Computed values

With r2SCAN+rVV10, we obtain for Bi2 Fr1 In1 (C2/c) a solar absorptivity of the opaque material of 59 %, a VLT (10 nm film) of 27 %, a spectral width of the indefinite-permittivity range of 0.00 eV and a mean interband ε″ (800–2500 nm) of 7.2. With r²SCAN, we obtain for Au6 Sc1 Zn6 (Immm) an elastic constant C44 of 34.2 GPa, an elastic constant C55 of 20.7 GPa and an elastic constant C66 of 18.1 GPa. With r2SCAN+rVV10, we obtain for Ge4 Pd1 (P4/nbm) a Vzz at the Pd nucleus of -0.59 ×10²¹ V/m², a (Vxx − Vyy)/Vzz at the Pd site of 0.00, a Pd quadrupolar coupling constant CQ (absolute value) of 9.43 MHz, a frequency of the uppermost Pd NQR line of 2.83 MHz, a Vzz at the Ge nucleus of 6.97 ×10²¹ V/m² and a (Vxx − Vyy)/Vzz at the Ge site of 0.14. Calculations on La5 Pb3 Zn1 (P6₃/mcm) with r²SCAN yield a K0 of 48 GPa. Calculations on Ca2 H6 V1 (Fm3̄m) with r²SCAN yield a total magnetic moment per atom of 0.00 μB/atom. Calculations on Li4RuH6 (R-3c) with r²SCAN yield an electron density-of-states effective mass of 1.7 mₑ, an electron effective density of states (Nc) at 300 K of 5.6e+19 cm⁻³, a gap to the next-higher conduction band of 0.00 eV, an effective mass (holes) of 9.1 mₑ, a hole DOS effective mass of 15 mₑ and an effective valence band density of states (300 K) of 1.4e+21 cm⁻³. Calculations on Bi1 Fe2 O6 Y1 (R3) with r2SCAN+U yield a G-modulus of 67.4 GPa, a Young's modulus of 175 GPa, a Poisson's ratio σ of 0.30, a volumetric mass density of 6.97 g cm⁻³, a bulk modulus of elasticity of 134 GPa and a universal anisotropy index (5G_V/GR + KV/KR − 6) of 0.31. Calculations on the 193Ir Mössbauer spectrum of In2 Ir2 O7 (Fd3̄m) with r²SCAN yield a δ(Ir) relative to metallic Ir of -0.78 mm/s.